DFT results

* Pb in Fm-3m: LDA (remark: doubtful) density of states within about 0.4 eV of the Fermi level 0.490 states/eV per atom
* hexagonal Au3Li in No. 194: PW91 density of states within about 0.4 eV of the Fermi level 0.222 states/eV per atom
* TiVO4 in Cmmm, 1 + 1 superlattice: PBEsol density of states within about 0.4 eV of the Fermi level 0.432 states/eV per atom, spin polarisation near the Fermi level 86.06 %, largest spin moment on one atom 0.916 μB
* orthorhombic VTaCN in No. 31, 1 + 1 superlattice: revTPSS density of states within about 0.4 eV of the Fermi level 0.602 states/eV per atom
* orthorhombic W2Ta in No. 69: r²SCAN density of states within about 0.4 eV of the Fermi level 0.471 states/eV per atom
* trigonal NiCoAsP in No. 156, 1 + 1 superlattice: r²SCAN density of states within about 0.4 eV of the Fermi level 0.565 states/eV per atom
* VNbAsP in Imm2: PBEsol density of states within about 0.4 eV of the Fermi level 0.365 states/eV per atom
* Sb in P6/mmm: TPSS density of states within about 0.4 eV of the Fermi level 0.562 states/eV per atom
* orthorhombic AuSb4 in No. 68: PBE (remark: doubtful) density of states within about 0.4 eV of the Fermi level 0.473 states/eV per atom
* SrLaPd4Ge4 in P4/mmm, 1 + 1 superlattice: PBE+SOC density of states within about 0.4 eV of the Fermi level 0.599 states/eV per atom
* orthorhombic palladium monosilicide: PBEsol (remark: doubtful: the average over energy may be far from the value at the Fermi level itself, and can even change the other way) density of states within about 0.4 eV of the Fermi level 0.263 states/eV per atom
* tetragonal SnTaSrBaO6 in No. 99, 1 + 1 superlattice: SCAN density of states within about 0.4 eV of the Fermi level 0.236 states/eV per atom